Simulation summary

At the DFT-HSE06 level, Sc on Al's site next to interstitial N in wurtzite AlN in P63mc (charge +1, spin 1, about Cs symmetry, nucleus: Al with 4 N at 1.83 to 1.86 Å, 1.83 Å from the atom with the most spin) (remark: the isotropic part lacks core polarization) shows a principal ²⁷Al hyperfine value (smallest in size) of 8.60 MHz, a principal ²⁷Al hyperfine value (middle in size) of 8.69 MHz and a principal ²⁷Al hyperfine value (largest in size) of 22.9 MHz.